Computed values

formula & symmetry & case & theory & remark & result \\
\hline
third transition state in the aqueous cleavage of the Si-Si bond of Si(OSiH3)3-SiH3 (a cluster model of silicon under its native oxide) by HF & - & 3 further explicit waters, etchant at 1 mol/L, associative path; at this point: H transfer & ωB97M-V/SMD//B3LYP-D4 & - & Si-Si Wiberg bond order (bond to the leaving group) 0.03; intrinsic atomic orbital charge on the central Si 1.99 e; intrinsic atomic orbital charge on the leaving Si -0.32 e \\
the reaction BHF* → BF* + H* on Mo(111) & - & - & r2SCAN+rVV10//rev-vdW-DF2 & not checked against measurements & reaction energy (each species adsorbed separately) -0.17 eV \\
zinc blende AlN with Zn on 33.3% of the cation sites and Ta on 16.7% of the cation sites & - & stress-free, one quasi-random Al24Zn16Ta8N48 cell & HSE06 on r2SCAN+rVV10 geometries & not checked against measurements & energy relative to the wurtzite phase 55.0 meV per formula unit \\
clean Si$_{0.5}$Ge$_{0.5}$(100)-p(2×2) surface with buckled dimers & - & one impact of a neutral 25 eV Ar atom, 0° off-normal, 0 K slab, initial line of flight 0.80 Å from Ge in the top layer and 1.81 Å from Ge at z = 1.5 Å, depth z positive into the slab from the outermost host atom & r2SCAN molecular dynamics & one trajectory, not a mean & distance from the projectile to its nearest atom (at 35.9 fs) 2.02 Å; distance from the projectile to its nearest atom (at 45.7 fs) 2.93 Å; distance from the projectile to its nearest atom (at 74.6 fs) 2.16 Å; distance from the projectile to its nearest atom (at 116 fs) 2.97 Å; distance from the projectile to its nearest atom (at 143.8 fs) 3.24 Å; distance from the projectile to its nearest atom (at 184.7 fs) 4.22 Å \\
amorphous oxide of In and Zn in the atomic ratio 1:2 & - & O atom (bonded to 3 In and 1 Zn; to 2 In and 1 Zn without the defect; 2.65 Å from the defect) at an O vacancy (charge +2; the missing O was bonded to 2 In and 2 Zn; nearest metals In at 2.2 Å, Zn at 2.3 Å, Zn at 2.4 Å, In at 2.6 Å and Zn at 3.4 Å) & DFT-r2SCAN & such values missed their lab check; a learned potential made the glass; includes a lasting rearrangement of the glass & quadrupole coupling C_Q of ¹⁷O -2.33 MHz; field-gradient asymmetry η 0.61 \\
substitutional N at the Rh site 2.3 Å below the Al/Rh-terminated RhAl(110) surface & - & N moves off-site on relaxation & rev-vdW-DF2 & this method missed its lab check on pure metals; metastable, as the impurity lies lower away from the site & substitution energy (N taken from gaseous NH3 minus 3/2 H2, Rh returned to solid Rh) 3.49 eV; segregation energy (from the like site 4.3 Å deep, negative if this site is favored) -0.44 eV \\
PhSH adsorbed on β-Si3N4(0001) with 6.0 F and 6.0 NH per nm² & - & adsorbed without dissociation, 0.67/nm² & rev-vdW-DF2//r2SCAN+rVV10 & not checked against measurements & adsorption energy (negative if bound) -0.48 eV \\
amorphous In-Ga-Zn oxide (In:Ga:Zn = 5:1:3) & - & In atom (bonded to 6 O; 3.86 Å from the defect) at interstitial H (charge -1; as H on metal; nearest metals In at 1.8 Å, Zn at 1.9 Å, In at 2.7 Å, Zn at 2.8 Å and Zn at 3.6 Å) & HSE06 on r2SCAN geometries & such values missed their lab check, which had only other elements; a learned potential made the glass; usually not the lowest form at this charge; the sign means little, as η is near 1 & quadrupole coupling C_Q of ¹¹⁵In 194 MHz \\
hydrogen interstitial in a-In$_{2}$O$_{3}$ & - & independent structural model 1 with 180 atoms & DD-PBE0 + transition-state theory with r2SCAN prefactors & a learned potential made the glass; the activation energy is too high, to judge by measurements & activation energy of the defect's diffusivity (charge +1, 100 to 400 °C) 1.07 eV; log10 of the diffusivity's Arrhenius prefactor in cm²/s (charge +1, 100 to 400 °C) -2.2 \\
aqueous cleavage of the B-O bond of B(OH)2-OPO(OH)2 (a cluster model of borophosphosilicate glass) by HF & - & explicit solvation by 3 further H2O, 1 mol dm⁻³ etchant, by an associative mechanism & DLPNO-CCSD(T)/CBS//B3LYP-D4 plus ωB97M-V/SMD solvation & this method missed its lab check & Gibbs energy barrier at 25 °C (largest rise from the reactants or any minimum reached first) 40.1 kJ/mol; log10 of the Eyring rate per bond in s⁻¹ (25 °C, 1 mol/L of etchant) 5.8 \\
the reaction Ru(cyclo[CH2CHCHCHCHCH])(CO)3* → Ru(CO)3* + cyclo[CH2CHCHCHCHCH]* on Ru(10-15) & - & - & RPBE//rev-vdW-DF2 & this method puts whole depositions too far uphill & reaction energy (each species adsorbed separately) -1.46 eV \\
single iridium adatom on copper (110) subjected to 3% in-plane biaxial compression & - & - & transition-state theory on RPBE with r2SCAN+rVV10's prefactor & not checked against measurements; the adatom is metastable, as it's lower once it enters or rearranges the surface; the adatom is partly embedded, or the surface buckles under it & rate per path of hopping in the second easiest direction (25 °C) 1.2e-27 s⁻¹; rate per path of hopping in the second easiest direction (100 °C) 1.1e-19 s⁻¹; rate per path of hopping in the second easiest direction (250 °C) 1.3e-10 s⁻¹; rate per path of hopping in the second easiest direction (400 °C) 1.4e-05 s⁻¹ \\
isolated neutral H–Pb atom pair & - & spin treatment: unrestricted, state: lowest found & scalar-relativistic r2SCAN & - & net number of unpaired spins (1.3 Å apart) 1; net number of unpaired spins (1.4 Å apart) 1; net number of unpaired spins (1.5 Å apart) 1 \\
full-Heusler LiIrGa$_{2}$ & - & - & PBEsol + Boltzmann transport with electron-phonon scattering & the same calculation in r2SCAN missed its lab check on Hall coefficients for a constant mean free path & ordinary weak-field Hall coefficient at 295 K (negative if electron-like) 1.09 ×10⁻¹⁰ m³/C; phonon-limited Hall mobility at 295 K 6.5 cm²/(V s) \\
quartz (silica) & P3$_{2}$21 & C at the O position ($\mathrm{C_{O}}$), ground-state configuration in each charge state & DFT-HSE06 & energies and stresses disagree on it; not checked against measurements & relaxation volume (charge -2, Fermi level at the valence band top) 2.5 Å³; relaxation volume (charge -2, Fermi level at the conduction band bottom) -31.1 Å³ \\
gas-phase reaction BF3 + H2S → BF2(SH) + HF & - & - & transition-state theory on PBE0-D3(BJ) & not checked against measurements; the barrier from the reactants' complex may be much higher & log10 of the rate per molecule in s⁻¹ under 100 Pa of the co-reactant (200 °C) -9.1; log10 of the rate per molecule in s⁻¹ under 100 Pa of the co-reactant (300 °C) -7.0; log10 of the rate per molecule in s⁻¹ under 100 Pa of the co-reactant (400 °C) -5.5 \\
monoclinic hafnium oxide & - & C at the O position ($\mathrm{C_{O}}$), O site, CN = 3 (Hf), d$_{avg}$ = 2.08 Å, M = 1 μB (q = +1), 0 μB (q = 0), metastable at q = 0 & HISS & it has rearranged away from the named sites; one charge is never the lowest (negative U); the host also self-traps holes; such values missed their lab check & vertical emission energy if radiative (hole capture at charge 0) 2.54 eV; vertical photoionization energy (hole release from charge +1) 5.59 eV \\
the reaction CH3CH2OH* → CH3CH2O* + H* on Ir(111) precovered with 11.6 F per nm² & - & 1.03 nm² cell & harmonic transition-state theory on rev-vdW-DF2 & this method missed its lab check on clean surfaces' barriers & log10 of the forward rate constant in s⁻¹ (200 °C) -1.3; log10 of the forward rate constant in s⁻¹ (300 °C) 1.3; log10 of the forward rate constant in s⁻¹ (400 °C) 3.1; log10 of the backward rate constant in s⁻¹ (300 °C, per site at unit coverages) 6.4 \\
InP (indium phosphide) & - & B at the In position ($\mathrm{B_{In}}$), in the q = 0 charge state & DFT-r2SCAN & such values missed their lab check, which had only other elements; one k-point can split like atoms by about 0.3 eV & initial-state P 2p binding-energy shift from the perfect crystal (mean over 4 atoms 2.1 Å from the defect's centre) 0.37 eV; initial-state In 3d binding-energy shift from the perfect crystal (mean over 11 atoms 4.0 Å from the defect's centre) 0.10 eV \\
a-InGaZnO (In:Ga:Zn = 2:1:1) & - & O atom (bonded to 2 In and 1 Ga; 3.30 Å from the defect) at an O vacancy (charge 0; the missing O was bonded to 4 In; nearest metals In at 1.7 Å, In at 1.9 Å, In at 2.4 Å, In at 2.7 Å and In at 3.6 Å) & DFT-r2SCAN & such values missed their lab check; a learned potential made the glass & quadrupole coupling C_Q of ¹⁷O 5.77 MHz; field-gradient asymmetry η 0.38 \\
amorphous InGaZnO4 (cooled at 270 K/ps) & - & In atom (bonded to 6 O; 3.58 Å from the defect) at an O vacancy (charge +2; the missing O was bonded to 1 In, 1 Ga and 1 Zn; nearest metals Zn at 1.7 Å, In at 2.1 Å, Ga at 2.9 Å, Zn at 3.2 Å and Zn at 3.5 Å) & DFT-r2SCAN & not checked against measurements; a learned potential made the glass; includes a lasting rearrangement of the glass; without the cell's charged background, about 0.2 eV higher per unit of positive charge; with the core hole its sign may differ & initial-state In 1s binding-energy shift (relative to its element's mean in the defect-free film) 0.71 eV; initial-state In 1s binding-energy shift (relative to the same atom without the defect) 0.78 eV \\
WC (tungsten carbide) & P-6m2 & vacancy-mediated migration of Cu, substitutional on the W site, paired with V_W & PBEsol on r2SCAN geometries & the same calculation in r2SCAN missed its lab check & activation energy of diffusion at a fixed vacancy concentration 2.79 eV \\
clean TiN(100) surface & - & reaction C2H3O2* → C2H3O* + O* at a full inhibitor layer of acetic acid (bound by AcOH → C2H3O2* + ½ H2; 5.6 per nm²), 1.78 nm² of surface per supercell & transition-state theory on r2SCAN+rVV10 & this method missed its lab check on layers' densities and losses & log10 of the prefactor of the forward reaction in s⁻¹ (250 °C) 13.3; log10 of the rate constant of the forward reaction in s⁻¹ (250 °C) -7.9 \\
electron ionization of gaseous OsBr with loss of a neutral bromine atom to leave Os⁺ + 2e⁻ & - & - & PBE0-D3(BJ)//ωB97X-D3(BJ) & not checked against measurements; includes a large, rough spin-orbit shift & thermochemical threshold energy at 0 K 11.37 eV \\
gas-phase dissociation Si(OMe)2(OiPr) → Si(OMe)2 + OiPr & - & - & r2SCAN-D4//ωB97X-D3(BJ) & not checked against measurements & bond dissociation energy at 0 K 2.98 eV \\
PtAl2 & Fm-3m & Al on Pt's site paired with one Pt vacancy & PBEsol + transition-state theory with r2SCAN vibrations & the same calculation in r2SCAN missed its lab check on diffusion in compounds; a lower path may exist & log10 of the defect's own diffusion coefficient in cm²/s at 300 °C -21.5 \\
MeCHO adsorbed on bare β-Mo2N(001) & - & coverage 0.69 per nm², intact & rev-vdW-DF2 & the surface is metastable, as it has a lower form & shortest bond from adsorbate C to surface Mo 2.23 Å \\
Br atom transfer from adsorbed NbBr$_{4}$ to the Si-terminated NbSi$_{2}$(10-12) surface, leaving NbBr$_{3}$* & - & - & harmonic transition-state theory on optB88-vdW//rev-vdW-DF2 & the same calculation in rev-vdW-DF2 missed its lab check on barriers & log10 of the forward rate constant in s⁻¹ (200 °C) 11.1; log10 of the forward rate constant in s⁻¹ (300 °C) 11.3; log10 of the forward rate constant in s⁻¹ (400 °C) 11.5 \\
reaction Co(acac)* → Co* + acac* on Al/Co-terminated CoAl(110) & - & acac: acetylacetonate & harmonic transition-state theory on RPBE//rev-vdW-DF2 & the program warned about an electronic state; may include the slab's own magnetism; DFT didn't follow the whole path & log10 of the forward rate constant in s⁻¹ (200 °C) 5.9; log10 of the forward rate constant in s⁻¹ (300 °C) 7.3; log10 of the forward rate constant in s⁻¹ (400 °C) 8.3 \\
reaction Mo(N(CH3)2)* → Mo(CH3NCH2)* + H* on Si-terminated tetragonal MoSi2(112) & - & - & harmonic transition-state theory on optB88-vdW//rev-vdW-DF2 & the same calculation in rev-vdW-DF2 missed its lab check on barriers; the barrier may be too low, as DFT didn't follow the whole path & log10 of the forward rate constant in s⁻¹ (200 °C) 7.3; log10 of the forward rate constant in s⁻¹ (300 °C) 8.2; log10 of the forward rate constant in s⁻¹ (400 °C) 8.9; log10 of the backward rate constant in s⁻¹ (300 °C, per site at unit coverages) 5.9 \\
interstitially incorporated H$_{2}$ molecule in amorphous indium-zinc oxide (In:Zn molar ratio of 2:1) & - & E$_{F}$ at the CBM, relative to H$_{2}$ gas & HSE06 (relaxed in HSE06) & a learned potential made the glass; not checked against measurements & standard deviation over sites beside voids of the formation energy (charge 0, where H2 splits as it settles) 0.28 eV; standard deviation over sites beside voids of the formation energy (charge 0, where H2 stays whole) 0.05 eV \\
gas-phase reaction [GaFCl2]2 → 2 GaFCl2 & - & - & ωB97M-V//PBE0-D3(BJ) & - & dissociation enthalpy at 298 K 159.3 kJ/mol; Gibbs energy of reaction at 298 K and 1 bar 102 kJ/mol; Gibbs energy of reaction at 500 K and 1 bar 61 kJ/mol; Gibbs energy of reaction at 700 K and 1 bar 20 kJ/mol \\